Lu2BiO2 in I4/mmm, (001) surface by r2SCAN -> adsorption energy of whole H2 in r2SCAN -0.16 eV
Bi$_6$NiY$_5$La$_2$SrS$_2$ in P6$_3$mc, no. 186, (0001) facet by r2SCAN -> adsorption energy of whole H2 in r2SCAN -0.07 eV
BiOS in I4/mmm, no. 139, (107) facet by r2SCAN -> adsorption energy of whole H2 in r2SCAN -0.06 eV
BaSiN$_2$ in Cmce, no. 64, (010) facet by r2SCAN -> adsorption energy of whole H2 in r2SCAN -0.12 eV
Cr$_7$Rb$_3$O$_{12}$ in C2/m, no. 12, (101) facet by r2SCAN -> adsorption energy of whole H2 in r2SCAN -0.07 eV
CuNi$_7$Ge$_2$Si$_2$ in Pm, no. 6, (100) facet by r2SCAN -> adsorption energy of whole H2 in r2SCAN -0.42 eV
Mg$_7$Y in Cmcm, no. 63, (001) facet by r2SCAN -> adsorption energy of whole H2 in r2SCAN -0.18 eV
Ga$_2$IrLi in Fm$\bar{3}$m, no. 225, (110) facet by r2SCAN -> adsorption energy of whole H2 in r2SCAN -0.06 eV
SnCdCu$_2$Te$_3$Se in Cm, no. 8, (010) facet by r2SCAN -> adsorption energy of whole H2 in r2SCAN -0.07 eV
Ru$_2$Sr$_3$O$_9$ in R$\bar{3}$m, no. 166, (0001) facet by r2SCAN -> adsorption energy of whole H2 in r2SCAN -0.08 eV
CaTiN2 in Pmmn, (001) surface by r2SCAN -> adsorption energy of whole H2 in r2SCAN -0.09 eV
Ir$_5$Cs$_2$O$_{10}$ in P2$_1$/m, no. 11, (010) facet by r2SCAN -> adsorption energy of whole H2 in r2SCAN -0.10 eV